Computed values

Within hybrid DFT (HSE06), Al5P3BiSb [R3m] is found to have a formation enthalpy of -0.40 eV per atom.
Within HSE06+D3(BJ), YGaSe3 [R3m] (remark: doubtful: it includes the strain energy of another functional's geometry) is found to have a formation enthalpy of -1.39 eV per atom.
2H beta-CuCNS was studied in DFT (r2SCAN), where its formation enthalpy equals 0.10 eV per atom.
Within SevenNet-l3i5 (machine-learned potential), InAlSb2 [R3m] is found to have a formation enthalpy of -0.13 eV per atom.
HfPdCuSn2 [I-4m2] was studied in BEEF-vdW, where its formation enthalpy equals -0.06 eV per atom.
YSc2Rh3Ni3In3 [Imm2] was studied in hybrid DFT (HSE06), where its formation enthalpy equals -0.71 eV per atom.
Within hybrid DFT (HSE06), Hf2Pb2CGe3 [Pmm2] is found to have a formation enthalpy of 0.50 eV per atom.
Within DFT-LDA, Ga3Al3P5As [P3m1] is found to have a formation enthalpy of -0.47 eV per atom.
Within r2SCAN+SOC, Hf4GaSnN2 [P-6m2] is found to have a formation enthalpy of -1.15 eV per atom.
TiSiO4 [Cmmm] was studied in DFT (PBEsol), where its formation enthalpy equals -2.90 eV per atom.
BaGa6 [P4/mmm] was studied in DFT-LDA (remark: doubtful: it includes the strain energy of another functional's geometry), where its formation enthalpy equals -0.27 eV per atom.
Ti2Ag2InGa [P-6m2] was studied in SCAN (remark: doubtful: it includes the strain energy of another functional's geometry), where its formation enthalpy equals -0.16 eV per atom.
Within DFT (PBEsol), CaYAu2Ga4 [Amm2] is found to have a formation enthalpy of -0.68 eV per atom.
Within DFT-LDA, Ti2Nb4N3 [Cm] (remark: doubtful: it includes the strain energy of another functional's geometry) is found to have a formation enthalpy of -1.50 eV per atom.
Within DFT (r2SCAN), Mo2Nb3N5 [P-6m2] is found to have a formation enthalpy of -0.94 eV per atom.
TiCrIr6 [P4/mmm] was studied in hybrid DFT (HSE06), where its formation enthalpy equals -0.49 eV per atom.
CsCP [R3m] was studied in DFT (r2SCAN), where its formation enthalpy equals 0.39 eV per atom.
LaMoN3 [P21/m] was studied in revTPSS (remark: doubtful: it includes the strain energy of another functional's geometry), where its formation enthalpy equals -0.82 eV per atom.
Mg2Ni3PdAl2 [I4mm] was studied in DFT (PBEsol), where its formation enthalpy equals -0.51 eV per atom.
Within SG4, Mo2BGa [P63/mmc] is found to have a formation enthalpy of -0.29 eV per atom.
AlB3P2As2 [Cmm2] was studied in PET-MAD-S 1.6 (machine-learned potential), where its formation enthalpy equals -0.13 eV per atom.
RuCu2 [P-3m1] was studied in PET-MAD-S 1.6 (machine-learned potential), where its formation enthalpy equals 0.21 eV per atom.
Within r2SCAN+D3(BJ), KLiBe2Bi2 [P-3m1] (remark: doubtful: it includes the strain energy of another functional's geometry) is found to have a formation enthalpy of -0.15 eV per atom.
PtTiCu2 [Cmmm] was studied in hybrid DFT (HSE06), where its formation enthalpy equals -0.23 eV per atom.
Within rSCAN, Zr6CN5 [P-31m] is found to have a formation enthalpy of -1.79 eV per atom.
Within rev-vdW-DF2, AgIr2Cu [P4/mmm] is found to have a formation enthalpy of 0.42 eV per atom.
BaZnSiGe2 [I4mm] was studied in LAK (remark: doubtful: it includes the strain energy of another functional's geometry), where its formation enthalpy equals -0.18 eV per atom.
half-Heusler LuPtBi was studied in DFT (PBEsol), where its formation enthalpy equals -0.98 eV per atom.
BeCd2ZnSe4 [R3m] was studied in DFT (r2SCAN), where its formation enthalpy equals -0.74 eV per atom.
Rb2HfCl6 [R-3] was studied in SG4, where its formation enthalpy equals -1.95 eV per atom.
LiNaHgF6 [P312] was studied in SOGGA, where its formation enthalpy equals -1.67 eV per atom.
Na2Al2PoTe3 [Fmm2] was studied in DFT (r2SCAN), where its formation enthalpy equals -0.77 eV per atom.